Simulation summary

- alpha-Si$_3$N$_4$ (P31c), Cr atom occupying a Si lattice site, substitutional on Wyckoff letter c (multiplicity 6), nitrogen coordination number 4, mean neighbour distance 1.74 Å: G0W0@r2SCAN + r2SCAN relaxation energies (remark: less sure for a partly filled d or f shell; a charge may not be stable; the carriers may be the host's own; the host's gap may be too narrow; a doubtful quasiparticle; not converged with the cell's size; not checked against measurements) charge-state transition level (2+/1+) referenced to the VBM 0.23 eV